Simulation summary

Crystal  Case  Method  Remark  Energy cost of removal at the easiest site found, with any ligands abstracted from the surface [eV]
diamond(100)-(2×1), with one H on each dimer atom, after adsorbing 7.9 O per nm²  removal of one surface atom as CO(g), lateral cell area of 1.01 nm²  rev-vdW-DF2//r2SCAN+rVV10  not checked against measurements; an upper bound  4.54
C54-type TiSi₂(001), clean and reconstructed, after O adsorption at 11.5 nm⁻²  removal of one surface atom as TiO2(g), lateral cell area of 1.57 nm²  rev-vdW-DF2//r2SCAN+rVV10  not checked against measurements; a rebuilt layer, which a real surface needn't reach; an upper bound; r2SCAN+rVV10's magnetism here may be an artefact  7.03
Br-adsorbed Al(100) (θ = 9.4 Br/nm², initially adsorbate-free surface)  removal of one surface atom as AlBr2(g), lateral cell area of 1.27 nm²  rev-vdW-DF2//r2SCAN+rVV10  not checked against measurements; a rebuilt layer, which a real surface needn't reach; an upper bound  2.01
(100) face of cubic TaN carrying 15.6 adsorbed oxygen atoms per nm², with no adsorbates beforehand  removal of one surface atom as Ta(g), lateral cell area of 0.77 nm²  RPBE//r2SCAN+rVV10  not checked against measurements; a rebuilt layer, which a real surface needn't reach; an upper bound; r2SCAN+rVV10's magnetism here may be an artefact; the slab may be too thin; the starting surface has a lower form  12.41